| formula | system | theory | remark | E_form per atom (vs. bulk metal) [eV] | cluster binding energy per atom with respect to atoms in vacuum (> 0 if bound) [eV] | E_frag (2 + 2 atoms, fragments adsorbed) [eV] |
|---|---|---|---|---|---|---|
| a 4-atom Rh cluster on bare TiN(111), ending in Ti | lowest form found, unreacted with the surface | RPBE | the same calculation in r2SCAN+rVV10 missed its lab check; a larger cell may hold a lower, longer shape; the slab's magnetism may be an artefact | -0.85 | 5.84 | 0.25 |